restructured a-HfO₂ with F after adsorption of 6.7 HF molecules per nm², 1.20 nm² surface cell | r2SCAN+rVV10 (remark: a rebuilt layer, which a real surface needn't reach; one patch of a glass that a learned potential made) | mean net Bader charge on added F coordinated to 2 Hf and lying more than 0.6 Å below at least one of them -0.76 e | avg. F-Hf bond length (added F bonded to 2 Hf, ≥1 of them over 0.6 Å above it) 2.122 Å
rearranged OH-terminated amorphous Al₂O₃ after adsorption of 5.4 HF/nm², 1.11 nm² surface cell | r2SCAN+rVV10 (remark: a rebuilt layer, which a real surface needn't reach; one patch of a glass that a learned potential made) | mean atoms-in-molecules (AIM) charge by Bader partitioning for added F with Al coordination number 1 -0.87 e | average F–Al distance for added F with 1 bonded Al neighbours 1.764 Å
originally adsorbate-free Ge(100) with buckled dimer rows in p(2×2) order, with 4.7 HCl nm⁻² added by adsorption, 1.28 nm² surface cell | r2SCAN+rVV10 (remark: a rebuilt layer, which a real surface needn't reach) | mean atoms-in-molecules (AIM) charge by Bader partitioning for added H with Ge coordination number 1 -0.28 e | average H–Ge distance for added H with 1 bonded Ge neighbours 1.528 Å
AlN(0001) surface precovered with 3/4 ML NH₂ and 1/4 ML NH₃ atop Al, with 8.0 HF per nm² then adsorbed, 1.00 nm² surface cell | r2SCAN+rVV10 (remark: the polar slab has an unscreened field) | mean atoms-in-molecules (AIM) charge by Bader partitioning for added H with N coordination number 1 0.40 e | average H–N distance for added H with 1 bonded N neighbours 1.022 Å
Si(111)-H surface (one H on each top Si atom) at an adsorbed HF coverage of 3.5 per nm², 1.15 nm² surface cell | r2SCAN+rVV10 (remark: a rebuilt layer, which a real surface needn't reach) | mean atoms-in-molecules (AIM) charge by Bader partitioning for added H with Si coordination number 1 -0.67 e | average H–Si distance for added H with 1 bonded Si neighbours 1.485 Å
clean (101) surface of anatase TiO₂ with 5.2 O nm⁻² exchanged for Br at a ratio of 2 Br per O, 1.16 nm² surface cell | r2SCAN+rVV10 (remark: a rebuilt layer, which a real surface needn't reach) | mean atoms-in-molecules (AIM) charge by Bader partitioning for added Br with Ti coordination number 1 -0.43 e | average Br–Ti distance for added Br with 1 bonded Ti neighbours 2.339 Å
initially bare Si0.5Ge0.5(100), with buckled dimers (p(2×2)), after adsorbing 4.9 HF per nm², 1.23 nm² surface cell | r2SCAN+rVV10 (remark: a rebuilt layer, which a real surface needn't reach; one random arrangement of the alloy) | mean atoms-in-molecules (AIM) charge by Bader partitioning for added H with Ge coordination number 1 -0.28 e | average H–Ge distance for added H with 1 bonded Ge neighbours 1.532 Å
initially bare C-type (bixbyite) In₂O₃(111) after 2-for-1 substitution of F for O at 0.6 O sites per square nanometer, 1.78 nm² surface cell | r2SCAN+rVV10 | mean atoms-in-molecules (AIM) charge by Bader partitioning for added F with In coordination number 2 -0.79 e | average F–In distance for added F with 2 bonded In neighbours 2.249 Å
initially bare Al(100), after adsorbing 25.1 F per nm², 1.27 nm² cell | r2SCAN+rVV10 (remark: a rebuilt layer, which a real surface needn't reach) | mean atoms-in-molecules (AIM) charge by Bader partitioning for added F with Al coordination number 2 -0.90 e | average F–Al distance for added F with 2 bonded Al neighbours 1.850 Å
hydroxylated α-cristobalite SiO₂(101) (4.9 single silanols/nm²) after adsorption of 2.5 HCl/nm², 1.63 nm² surface cell | r2SCAN+rVV10 | mean Bader charge (added Cl held by hydrogen bonds alone) -0.69 e
rearranged fluorinated β-Ga₂O₃(010) (terminal F and μ-F) + 4.4 adsorbed HF/nm², 1.37 nm² surface cell | r2SCAN+rVV10 (remark: a rebuilt layer, which a real surface needn't reach) | mean atoms-in-molecules (AIM) charge by Bader partitioning for added H with O coordination number 1 0.66 e | average H–O distance for added H with 1 bonded O neighbours 0.995 Å
bare Cu(100) following bromine adsorption, 11.8 × 10¹⁴ cm⁻² Br added, 1.01 nm² surface cell | r2SCAN+rVV10 (remark: a rebuilt layer, which a real surface needn't reach) | mean atoms-in-molecules (AIM) charge by Bader partitioning for added Br with Cu coordination number 3 -0.43 e | average Br–Cu distance for added Br with 3 bonded Cu neighbours 2.484 Å
pristine MgO(100) after adsorption of 5.7 HCl/nm², 1.41 nm² surface cell | r2SCAN+rVV10 (remark: a rebuilt layer, which a real surface needn't reach) | mean atoms-in-molecules (AIM) charge by Bader partitioning for added Cl with Mg coordination number 2 -0.85 e | average Cl–Mg distance for added Cl with 2 bonded Mg neighbours 2.431 Å
initially bare amorphous InGaZnO4, after adsorbing 15.5 H per nm², 1.16 nm² cell | r2SCAN+rVV10 (remark: a rebuilt layer, which a real surface needn't reach; electrons probably enter the slab's conduction band, so it's sensitive to the cell and method; one patch of a glass that a learned potential made) | mean atoms-in-molecules (AIM) charge by Bader partitioning for added H with O coordination number 1 0.61 e | average H–O distance for added H with 1 bonded O neighbours 0.985 Å